| crystal | symmetry | case | method | remark | highest phonon wavenumber at q = 0 (without LO–TO splitting) [cm⁻¹] |
|---|---|---|---|---|---|
| Na2Li2OS | R3m | - | MACE-MPA-0 (machine-learned potential) | without LO-TO splitting | 368 |
| CdHgZnTe3 | P3m1 | - | DFT (r2SCAN) | without LO-TO splitting | 177 |
| aluminium niobate | P-1 | - | DFT (r2SCAN) | without LO-TO splitting | 977 |
| ordered InTe0.5Se0.5 | - | 2D sheet, -2% biaxial strain in its plane | DFT (PBE) | without LO-TO splitting | 210 |